rev-vdW-DF2 run on reaction AlClF* → AlF* + Cl* on Al-terminated D023-ZrAl3(110) finished: r(Al···Cl) of the scissile bond in the transition structure = 3.04 Å, transition-state imaginary-mode wavenumber with immobile slab atoms, sign dropped = 85 cm^-1, q_ads(TS), net Bader charge = -0.94 e, ΔZPE‡ (forward) = -0.02 eV
rev-vdW-DF2 run on the reaction Al(CH3)2Cl* → Al(CH3)2* + Cl* on Al/Sc-terminated Al3Sc(111) precovered with 8.6 CH3 per nm², 1.16 nm² cell finished: r(Al···Cl) of the scissile bond in the transition structure = 3.08 Å, transition-state imaginary-mode wavenumber with immobile slab atoms, sign dropped = 38 cm^-1, q_ads(TS), net Bader charge = -0.70 e, ΔZPE‡ (forward) = 0.00 eV